DFT results

W substituting for Sc (site 2 of 2) in Sc4ZnC2Bi in P-6m2 (1 in 16) was studied in r2SCAN+SOC, where its substitutional energy equals 0.62 eV.

Within r2SCAN+SOC, a neutral aluminum-on-titanium antisite defect in Al3Ti2Hf2 in Cmmm (calculated in a cell of 28 atoms) is found to have a DOS within ~0.4 eV of EF of 0.583 states/eV per atom.

Ga substituting for In in Hf10In3Sb3 in P-62m (1 in 6) was studied in SCAN+rVV10 (remark: doubtful: it includes the strain energy of another functional's geometry), where its substitutional energy equals -0.74 eV.

A 2D form of CoMnS2 in P-4m2 (3L) was studied in PBEsol+DMFT, where its calculated band gap Eg equals 0.00 eV.

A neutral tin-on-gold antisite defect (12-fold site) in Sn2GaAu7Sb2 in I4/mmm (calculated in a cell of 24 atoms) was studied in DFT-r2SCAN, where its mean radial shift ⟨Δr⟩ of the defect's first neighbours (negative if inward) equals 0.045 angstrom and its greatest distance moved by any host atom equals 0.110 angstrom.

Within DFT-r2SCAN, Pd13Rh2 in P-1 (remark: doubtful) is found to have a DOS within ~0.4 eV of EF of 1.165 states/eV per atom.

Within r2SCAN+SOC, the neutral aluminum vacancy (site 2 of 2) in Al3Y9N2 in P-3m1 (28-atom supercell, referenced to the pure elements) (remark: doubtful: it includes the strain energy of another functional's geometry) is found to have a defect formation energy of 2.85 eV.

Within DFT-PBEsol, the (010) face of FeSc2Si2 in C2/m (thickness t = 5.9 Å) is found to have a work function Φ of 4.07 eV.

The (110) surface of MnRuNiGa in F-43m (6.2 Å film) was studied in DFT-PBEsol, where its DOS within ~0.2 eV of EF equals 1.003 states/eV per atom, its spin polarization near EF equals 21.19 % and its maximum spin magnetic moment on a single atom equals 3.438 μ_B.

The (10-10) face of NbAlC2 in R-3m (thickness t = 9.0 Å) was studied in HISS, where its work function Φ equals 4.63 eV.

A neutral gallium-on-platinum antisite defect in GaPtRh6 in C2/m (32-atom supercell, referenced to the pure elements) was studied in vdW-DF3-opt2 (remark: doubtful: it includes the strain energy of another functional's geometry), where its defect formation energy equals -1.25 eV.

The (110) face of Au4PtY5 in P4/mmm (thickness t = 5.0 Å) was studied in vdW-DF3-opt2, where its DOS within ~0.2 eV of EF equals 0.890 states/eV per atom.

The (11-20) face of Hg3CdS2Te2 in R3m (thickness t = 8.7 Å) was studied in DFT-HSE06 (remark: doubtful: it includes the strain energy of another functional's geometry), where its surface energy equals 0.09 J/m².

Mo6V in R-3m was studied in SevenNet-l3i5 (machine-learned potential), where its formation energy equals -0.03 eV per atom.

Within DFT-HSE06, the (110) face of PdTa5 in P4/mmm (thickness t = 9.3 Å) is found to have a calculated band gap Eg of 0.00 eV.

Within DFT-r2SCAN, the (100) face of CdPb2S3 in Imm2 (thickness t = 4.2 Å) is found to have an average nearest-neighbor distance of 2.637 angstrom, a vertical distance between the film's topmost and bottommost nuclei of 3.247 angstrom and a shortest nearest-neighbor distance of 2.539 angstrom.

Within PET-OMat-S (machine-learned potential), Hf substituting for In in In2GaAs2Sb in I-4m2 (1 in 10) is found to have a substitutional energy of 0.26 eV.

Within BEEF-vdW, the (100) surface of MoPtNi2 in I-4m2 (3.6 Å film) is found to have a work function Φ of 5.25 eV.

Within DFT-PBEsol, a lead-for-potassium substitution in MnAuK2Br6 in P-1 (substituted fraction x = 1/6) is found to have a total spin magnetic moment of the cell of 13 μ_B and a maximum spin magnetic moment on a single atom of 4.022 μ_B.

Within DFT-PBEsol, the (100) face of PrTeCl in P4/nmm (thickness t = 4.4 Å) is found to have a net magnetization of 0.67 μ_B/atom.

Within DFT-r2SCAN, AuCs2P in Cmcm is found to have an electron effective mass of 0.41 m_0.

B substituting for Si (site 4 of 8) in GeSi2 in Pm (1 in 16) was studied in SevenNet-0 (machine-learned potential), where its substitutional energy equals 0.91 eV.

Within r2SCAN+rVV10, Se substituting for In in wolframite-type InVO4 in P2/c (1 in 8) is found to have a total spin magnetic moment of the cell of 1 μ_B and a maximum spin magnetic moment on a single atom of 0.733 μ_B.

The neutral tantalum vacancy in Co4NbTa in P-6m2 (calculated in a cell of 36 atoms) was studied in r2SCAN+rVV10, where its DOS within ~0.4 eV of EF equals 1.134 states/eV per atom, its spin polarization near EF equals -18.97 %, its total spin magnetic moment of the cell equals 40.17 μ_B and its maximum spin magnetic moment on a single atom equals 1.752 μ_B.

The neutral nickel vacancy (12-fold site) in Ni6HfSi4 in P-6m2 (33-atom supercell, referenced to the pure elements) was studied in DFT-PBEsol, where its defect formation energy equals 1.58 eV.

A selenium-for-fluorine substitution in AuSrF4 in I4/mcm (substituted fraction x = 1/16) was studied in DFT-r2SCAN, where its substitutional energy equals 3.23 eV.

The (100) surface of SmTiGe in I4/mmm (4.0 Å film) was studied in PBEsol+DMFT (remark: 4f levels left out), where its calculated band gap Eg equals 0.00 eV.

A neutral Y-on-Al antisite (next to 10 Al) in YRuAl11 in P-1 (26-atom cell) was studied in HISS, where its DOS within ~0.4 eV of EF equals 0.336 states/eV per atom.

Within DFT-PBEsol, Al5Cu3Ag2 in Cm is found to have a formation energy of -0.14 eV per atom.

Within DFT-HSE06, the (100) face of ZnHg3CdTe5 in Imm2 (thickness t = 6.8 Å) is found to have an average nearest-neighbor distance of 2.745 angstrom, a vertical distance between the film's topmost and bottommost nuclei of 5.029 angstrom and a shortest nearest-neighbor distance of 2.620 angstrom.

Within DFT-r2SCAN, neutral carbon in an interstitial position in pentatitanium trisilicide in I4/mcm (calculated in a cell of 32 atoms) is found to have a DOS within ~0.4 eV of EF of 0.896 states/eV per atom.

The (100) surface of Au4Ag5In in C2/m (21.7 Å film) was studied in SG4 (remark: doubtful: it includes the strain energy of another functional's geometry), where its surface energy equals 1.19 J/m².